{"compound": "clean anatase TiO2(101) with adsorbed SiF2", "system": "associative (non-dissociative) adsorption at 0.86 nm⁻²", "method": "RPBE-D3//r²SCAN+rVV10", "remark": "not checked against measurements; the gap nearly closes, so it's sensitive to the cell and method", "adsorption energy (negative if bound) [eV]": -2.75}
{"compound": "β-Si3N4(0001) with 6.0 OH and 6.0 NH per nm²", "system": "bis(ethylcyclopentadienyl)ruthenium adsorbed on a full inhibitor layer of bis(dimethylamino)dimethylsilane (bound by SiMe2(NMe2)2 + H* → SiC4H12N* + C2H7N; 2.0 per nm²), less one molecule per cell,, 1.50 nm² cell", "method": "transition-state theory on r²SCAN+rVV10", "remark": "not checked against measurements; the slab has a lower form; with estimated vibrations", "Arrhenius activation energy of molecular desorption (250 °C) [eV]": 1.03, "log10 of the prefactor of molecular desorption in s⁻¹ (250 °C)": 18.2, "log10 of the rate constant of molecular desorption in s⁻¹ (150 °C)": 5.9, "log10 of the rate constant of molecular desorption in s⁻¹ (250 °C)": 8.3, "log10 of the rate constant of molecular desorption in s⁻¹ (350 °C)": 9.9}
{"compound": "CHCHCHCHC(a) → CHCHCHC(a) + CH(a), TiN(100), N/Ti termination", "method": "optB88-vdW//rev-vdW-DF2", "remark": "not checked against measurements", "reaction energy (each species adsorbed separately) [eV]": 0.91}
{"compound": "single Mo atom on freestanding InSe monolayer with one Se vacancy in the top Se layer", "method": "HSE06+rVV10 on r²SCAN+rVV10 geometries", "remark": "the same calculation in r2SCAN+rVV10 missed its lab check; the highest hop lies on one face, not in the crossing", "energy relative to the free atom (at the transition state for passing through) [eV]": -1.45, "energy relative to an adatom on the pristine sheet (at the transition state for passing through) [eV]": -0.47}
{"compound": "rhombohedral molybdenum disulfide", "system": "Cl in an interstitial position", "method": "DFT-HSE06", "remark": "a lower state may be missing; this method missed its lab check", "highest stable charge [e]": 1, "lowest stable charge [e]": -1}
{"compound": "lutetium monosilicide", "space_group": "Cmcm", "method": "DFT-HSE06", "remark": "not checked against measurements", "product ρλ of resistivity and mean free path (constant mean free path, along a) [×10⁻¹⁶ Ω m²]": 46.2, "product ρλ of resistivity and mean free path (constant mean free path, along b) [×10⁻¹⁶ Ω m²]": 31.7, "product ρλ of resistivity and mean free path (constant mean free path, along c) [×10⁻¹⁶ Ω m²]": 7.46, "product ρλ of resistivity and mean free path (constant mean free path, averaged over directions) [×10⁻¹⁶ Ω m²]": 16.0}
{"compound": "amorphous In-Ga-Zn oxide (In:Ga:Zn = 2:1:1)", "system": "In atom (neighbours O at 2.07, 2.09, 2.10, 2.17 and 2.38 Å; nearest metal Ga at 3.17 Å; 2.52 Å from the defect) at an O vacancy (charge +1; the missing O was bonded to 2 In and 2 Zn; nearest metals Zn at 1.9 Å, Zn at 2.0 Å, In at 2.4 Å, In at 2.5 Å and Ga at 3.3 Å)", "method": "DFT-r2SCAN", "remark": "not checked against measurements; a learned potential made the glass; it may ionize in a larger cell; this method's Ga and In couplings were 30 to 70% too small in two measured radicals; the isotropic part lacks core polarization; this form is never the stable one in HSE06", "isotropic ¹¹⁵In hyperfine coupling [MHz]": 214, "principal ¹¹⁵In hyperfine value (smallest in size) [MHz]": 213, "principal ¹¹⁵In hyperfine value (middle in size) [MHz]": 213, "principal ¹¹⁵In hyperfine value (largest in size) [MHz]": 217}
{"compound": "the gas-phase reaction InMe2(NMe2) → InMe(NMe2) + Me", "method": "a collision-limit estimate on PBE0-D3(BJ)", "remark": "not checked against measurements", "log10 of an upper bound on the high-pressure rate constant in s⁻¹ (200 °C)": -10.3, "log10 of an upper bound on the high-pressure rate constant in s⁻¹ (300 °C)": -5.2, "log10 of an upper bound on the high-pressure rate constant in s⁻¹ (400 °C)": -1.7}
{"compound": "transition state of the gas-phase protolysis Ru(EtCp)(dmpd) + N2H4 → Ru(NH2NH)(EtCp) + Hdmpd", "system": "singlet path; Hdmpd: 2,4-dimethyl-1,3-pentadiene, dmpd: 2,4-dimethylpentadienyl", "method": "ωB97X-D3(BJ)", "Ru-C distance (breaking bond) [Å]": 2.12, "Ru-C Mayer bond order (breaking bond)": 1.99, "H-N distance (breaking bond) [Å]": 1.41, "H-N Mayer bond order (breaking bond)": 0.30, "Ru-N distance (forming bond) [Å]": 2.07, "Ru-N Mayer bond order (forming bond)": 0.66}
{"compound": "Cu substituting for Si at the (011) twin boundary in MnP-type NiSi", "system": "one solute atom per 0.66 nm²", "method": "DFT-PBEsol", "remark": "not checked against measurements", "segregation energy from a substitutional site in bulk NiSi (negative if bound) (most stable site) [eV]": 0.10}
{"compound": "the gas-phase dissociative electron attachment e⁻ + C3F6 → C2F3⁻ + CF3", "system": "parent molecule: hexafluoropropene", "method": "PBE0-D3(BJ)//ωB97X-D3(BJ)", "remark": "not checked against measurements", "thermochemical threshold energy at 0 K [eV]": 2.39}
{"compound": "amorphous SiOCN with 11 at.% H (Si40O40N18C10H14 model)", "system": "reaction Si-O + H2 → Si-H + H-O of one molecule with one Si-O bond, attack on one representative Si center with 2 O, 1 N and 1 C neighbors, breaking its 1.63 Å bond to the O that bridges 2 Si at 126°", "method": "r²SCAN+rVV10", "remark": "this method missed its lab check on reaction energies; the glass is a bond-switching model; the attacked bond doesn't fully break", "free energy of reaction (each gas at 1 bar, 25 °C) [eV]": 2.67, "free energy of reaction (each gas at 1 bar, 400 °C) [eV]": 3.17, "free energy of reaction (each gas at 1 bar, 900 °C) [eV]": 3.84}
{"compound": "gas-phase ion-pair formation e⁻ + Ga(CH2Ph)Cl2 → GaCl2⁻ + CH2Ph⁺ + e⁻", "method": "PBE0-D3(BJ)//ωB97X-D3(BJ)", "remark": "not checked against measurements", "thermochemical threshold energy at 0 K [eV]": 6.85}
{"compound": "monoclinic hafnium oxide", "system": "substitutional Al on the Hf site next to substitutional N on the O site, charge +3, spin 1/2, on the O site with 3 Hf at a mean 2.08 Å, about C1 symmetry, nucleus: O with 1 N at 1.35 Å and 2 Hf at 2.16 to 2.29 Å, 1.35 Å from the atom with the most spin", "method": "PBEsol on HSE06 geometries", "isotropic ¹⁷O hyperfine coupling a [MHz]": -6.31, "axial ¹⁷O hyperfine coupling b (A∥ = a + 2b) [MHz]": -20.5, "quadrupole coupling eQVzz/h of ¹⁷O [MHz]": -11.8, "net spin on the atom (in its Voronoi cell) [electrons]": 0.120}
{"compound": "reaction SI2(g) → SI(g) + I(g)", "method": "B2GP-PLYP-D3(BJ)//ωB97X-D3(BJ)", "remark": "not checked against measurements", "bond dissociation energy at 0 K [eV]": 1.55}
{"compound": "bare Mo(110) surface", "system": "reaction Mo(NMe2)4 → Mo(NMe2)3* + NMe2* (Mo(NMe2)4 = tetrakis(dimethylamido)molybdenum) at a full inhibitor layer of (dimethylamino)trimethylsilane (bound by SiMe3(NMe2) → SiC5H14N* + ½ H2; 2.0 per nm²), surface cell area 1.54 nm², p = 10 Pa", "method": "transition-state theory on rev-vdW-DF2//r²SCAN+rVV10", "remark": "not checked against measurements; a structure isn't fully relaxed; from a constrained structure, not a true saddle; the final products' energy is unknown; the inhibitors move aside, over an unknown barrier; the top may be a constrained point on the way into the layer; with estimated vibrations", "log10 of the net rate per site in s⁻¹, ignoring competing reactions (150 °C)": -39.3, "log10 of the net rate per site in s⁻¹, ignoring competing reactions (250 °C)": -32.7, "log10 of the net rate per site in s⁻¹, ignoring competing reactions (350 °C)": -28.2}